Computed values

Formula, Space group, Case, Functional, Remark, Result
a vacancy of Se beside a vacancy of Se in the same plane in free-standing monolayer 2H-WSe2, -, -, r2SCAN+rVV10, not checked against measurements, pair binding energy for neutral pair from neutral constituents (> 0 is attractive) 0.05 eV
the gas-phase dissociative ionization e⁻ + MgCl(NMe2) → MgCl⁺ + NMe2 + 2 e⁻, -, -, r2SCAN-D4//ωB97X-D3(BJ), not checked against measurements, thermodynamic threshold energy at 0 K 10.33 eV
pristine Mo(110), -, "surface Mo atom (bonded to 10 Mo, and to B and Cl of the adsorbate; 0.1 Å above the adsorbate-free surface's top heavy atom; one of 2 alike) beside reacted BCl3 (split into BCl (on Mo) and 2 × Cl (on Mo)), coverage 0.89 × 10¹⁴ cm⁻²", PBEsol ΔSCF on r2SCAN+rVV10 geometries, "its lab check passed, but had no case like this; other products may be lower", "Mo 3d5/2 core-level binding energy (CLBE, Fermi-level reference, aligned to one measured peak) 227.72 eV; Mo 3d5/2 binding energy shift relative to the substrate peak -0.18 eV"
2H-WSe₂ (P63/mmc) doped on the Se site to P/(P + Se) = 6.25% (2.0×10²¹ cm⁻³), -, "neutral dopants periodically arranged in the layered bulk, cell fixed to the undoped r2SCAN+rVV10 one, spin-orbit interaction omitted", LAK on r2SCAN+rVV10 geometries, the same calculation in HSE06 missed its lab check, "m_opt (pristine host, rigid-band model, equal hole density) 0.881 m₀; unscreened ħω_p (undoped host, rigid bands, same hole concentration) 1.78 eV"
Cl/Si(100)-(2×1) at one Cl per dimer atom, -, "SiH3Cl adsorbed, 1.18 nm² periodic slab, gas held at 10 Pa", transition-state theory on optB88-vdW//r2SCAN+rVV10, not checked against measurements, "log10 of the equilibrium fractional coverage by the intact molecule at 250 °C, ignoring reactions -8.7"
single gas-phase pair of neutral H and Na atoms, -, "ΔE = E_pair − ΣE_atom, lowest electronic state identified", scalar-relativistic Hartree-Fock, not checked against measurements, interaction energy at a separation of 1.2 Å 2.039 eV; interaction energy at a separation of 1.3 Å 0.993 eV; interaction energy at a separation of 1.4 Å 0.252 eV
an O vacancy with added 2 F near the interface of amorphous SiO2 on amorphous InGaZnO4 (model 2), -, 2.3 Å into the amorphous InGaZnO4 from interface 1, hybrid DFT (HSE06), one site in one model; shallow levels aren't counted, most stable charge state over the full EF range of the a-InGaZnO₄ bandgap 0.00 e
bare GaN(0001̄)-2×2 surface with Ga adatoms, -, "neutral In atom on Ga's site, lateral cell area of 1.05 nm²", ωB97M-V//r2SCAN+rVV10, r2SCAN+rVV10 missed its lab check, E(layer 4) − E(layer 6) -0.07 eV
clean Si0.75Ge0.25(001)-2×1, -, "band of the antisymmetric Si-H stretch of SiH2 bonded to Si (one mode per cell) at the reacting site after the step Si2H6(g) → Si2H5* + H* (at the two atoms of one dimer (bare Si and bare Si)), 2.4 nm² cell", DFT (PBEsol), "not checked against measurements; the product may have lower forms; rough, from few k-points", "infrared intensity per cell, sum of the two in-plane polarizations 41 km/mol"
reaction [NiCl2]2(g) + 4 SiH2Cl2(g) → Ni2Si(s) + 3 SiCl4(g) + 4 H2(g), -, -, rev-vdW-DF2, "this method missed its lab check, putting depositions too far uphill", reaction energy (electronic) -6.71 eV; reaction free energy at 200 °C with each gas at 1 bar -7.03 eV; reaction free energy at 300 °C with each gas at 1 bar -7.06 eV; reaction free energy at 400 °C with each gas at 1 bar -7.11 eV
cyclo[CCHCHCHCH]* → cyclo[CCCHCHCH]* + H* on Ru(101̄1), -, -, harmonic transition-state theory on RPBE//rev-vdW-DF2, -, "log10 of the forward rate coefficient in s⁻¹ at 200 °C 8.0; log10 of the forward rate coefficient in s⁻¹ at 300 °C 8.9; log10 of the forward rate coefficient in s⁻¹ at 400 °C 9.6; 300 °C reverse rate constant per site at unit coverages, log10(k/s⁻¹) 7.4"
"amorphous mixed oxide of indium, gallium and zinc in the atomic proportions 1:3:2", -, "O atom (bonded to 1 In, 1 Ga and 1 Zn; 3.69 Å from the defect) at interstitial H (charge -1; as a hydroxyl; nearest metals Zn at 2.2 Å, Ga at 2.5 Å, Ga at 2.7 Å, In at 2.8 Å and Ga at 3.0 Å)", DFT (r2SCAN), "such values missed their lab check; a learned potential made the glass; it may ionize in a larger cell; metals trap two of the electrons, and in HSE06 such forms are almost never as stable as charge +1; includes a lasting rearrangement of the glass", C_Q(¹⁷O) 2.51 MHz; EFG tensor asymmetry 0.76
wet-etch step in which aqueous F⁻ breaks the Hf-N bond of Hf(OH)₃-NHHf(OH)₃ (a surface cluster model of surface-oxidized hafnium nitride), -, "microsolvated by 3 extra waters, 1 mol/L etchant, metal binds the entering ligand first", ωB97M-V/C-PCM//B3LYP-D4, "this method missed its lab check; the change with temperature is unreliable; the metal has fewer neighbors than in many solids, so may react far more easily than its film; the metal may hold too few waters; ωB97M-V's barriers on metals are below measured ones; forms with a further bridge, which can be much lower, were left out", base-10 logarithm of the per-bond Eyring rate in s⁻¹ at 80 °C and an etchant concentration of 1 mol L⁻¹ -1.7
the reaction CH3CH(CH3)NCHCNCH(CH3)CH3* → CH3CH(CH3)NCHC* + CH3CH(CH3)N* on Si-terminated CoSi2(111), -, -, harmonic transition-state theory on optB88-vdW//rev-vdW-DF2, the same calculation in rev-vdW-DF2 missed its lab check on barriers, "log10 of the forward rate coefficient in s⁻¹ at 200 °C 1.5; log10 of the forward rate coefficient in s⁻¹ at 300 °C 3.5; log10 of the forward rate coefficient in s⁻¹ at 400 °C 4.9; 300 °C reverse rate constant per site at unit coverages, log10(k/s⁻¹) 6.6"
the reaction Al(acac)Cl2* → AlCl2* + acac* on Al-terminated θ-CuAl2(001), -, acac: acetylacetonate, r2SCAN+rVV10//rev-vdW-DF2, this method puts whole depositions too far uphill; an adsorbate has partly split; the surface itself rearranges, ΔE of reaction with adsorbates at infinite separation 0.34 eV
tetragonal BaTiO3, P4mm, "B on Ti's site, with the pure elements as reservoirs", hybrid DFT (HSE06), the perfect host is probably unstable at 0 K; a hybrid suits this metal reservoir poorly; not checked against measurements, formation energy with the Fermi level at midgap 4.27 eV; most stable charge state with the Fermi level at midgap -1 e; defect formation energy of the -1 charge state for EF at the valence band edge 5.95 eV
complex of added H and an N dangling bond (two Si nearest neighbors) in the vicinity of the Si₃N₄/Si(001) interface, -, 4.2 angstroms inside the Si₃N₄ (amorphous) from interface 2, DFT (r2SCAN), one site in one model; a lower structure may be missing; not checked against measurements, binding energy (positive if bound) relative to interstitial H 4.3 Å into the amorphous Si3N4 (Fermi level at the VBM of Si) 1.69 eV; binding energy (positive if bound) relative to interstitial H 4.3 Å into the amorphous Si3N4 (Fermi level at mid-gap of Si) 1.69 eV; binding energy (positive if bound) relative to interstitial H 4.3 Å into the amorphous Si3N4 (Fermi level at the CBM of Si) 1.58 eV
Ti2InC, P63/mmc, r2SCAN structure, HSE06 + Boltzmann transport with a constant mean free path, the same calculation in r2SCAN missed its lab check; the mean Hall coefficient's sign depends on the scattering that is assumed; so anisotropic that a polycrystal's value can lie far from the mean, effective carrier density derived from the magnitude of the averaged Hall coefficient at 295 K 13.4 ×10²² cm⁻³; Hall mobility per nanometre of carrier mean free path (T = 295 K) 0.233 cm²/(V s)
"initially bare monoclinic HfO2(-111), then modified (O replaced by 2 F: 0.8 per nm²)", -, "recoil ejection of HfF from the surface, kick along the outward normal to the group HfF as a whole with ligands that it shared with its neighbours, which has 5 Hf-O, 1 Hf-F and 1 F-Hf bonds to the surface and whose Hf lies 1.23 Å below the highest atom, 1.31 nm² cell at 0 K", r2SCAN molecular dynamics, not checked against measurements, estimated final outward KE of escaped HfF₂O following a recoil of 23.55 eV 3.49 eV; estimated final outward KE of escaped HfF₂O following a recoil of 30.91 eV 8.53 eV
Ga-Zn-O in the amorphous phase (Ga:Zn at. ratio 1:1), -, "O atom (bonded to 2 Ga and 1 Zn; 2.73 Å from the defect) at interstitial H (charge -1; as H on metal; nearest metals Zn at 1.7 Å, Zn at 1.8 Å, Ga at 2.5 Å, Zn at 3.1 Å and Ga at 3.3 Å)", DFT (r2SCAN), "not checked against measurements; a learned potential made the glass; usually not the lowest form at this charge; without the cell's charged background, about 0.2 eV higher per unit of positive charge; with the core hole its sign may differ", initial-state contribution to the O 1s binding energy shift from the average over O atoms in the defect-free film -0.02 eV; initial-state chemical shift of the O 1s XPS binding energy from the same atom's defect-free value -0.11 eV
a-InGaZnO₄ at a low density of 4.75 g/cm³, -, "In atom (bonded to 4 O at 2.02 to 2.12 Å), quenched structure 3, no defects", LAK on r2SCAN geometries, "such values missed their lab check, which had only other elements; a learned potential made the glass; the sign means little, as η is near 1", ¹¹⁵In quadrupolar coupling constant C_Q 265 MHz
"dehydrated a-SiO₂ (strained, exposed Si sites, 1.4 free OH nm⁻²)", -, "C atom (in C7H5CoO2; bonded to H, 2 C and Co; one of 5 alike) of reacted CoCp(CO)2 (inserted into a surface Si-O bond), coverage 0.69 × 10¹⁴ cm⁻²", r2SCAN ΔSCF on r2SCAN+rVV10 geometries, "not checked against measurements; one small patch, and a learned potential made the glass; the surface is metastable, as it has a lower form; other products may be lower", "core-level C 1s binding-energy shift (relative to C bonded to H, 2 C and Co in gaseous CoCp(CO)2) 0.17 eV; initial-state part of the C 1s shift (relative to C bonded to H, 2 C and Co in gaseous CoCp(CO)2) 0.94 eV; final-state (screening) part of the C 1s shift (relative to C bonded to H, 2 C and Co in gaseous CoCp(CO)2) -0.77 eV"
NbCl₄ adspecies on the Si termination of NbSi₂(101̄2), -, -, RPBE//rev-vdW-DF2, the same calculation in rev-vdW-DF2 missed its lab check, "adsorption energy (negative values indicate binding) -1.24 eV; formation energy with Nb(s), HCl(g) and H₂(g) as reference states -3.79 eV"
lanthanum disilicide, "I4₁/amd, tetragonal", Si self-interstitial (Siᵢ), PBEsol + defect scattering theory, not checked against measurements, "average residual resistivity per at.% over crystal directions, dilute limit 21.0 μΩ cm per at.%"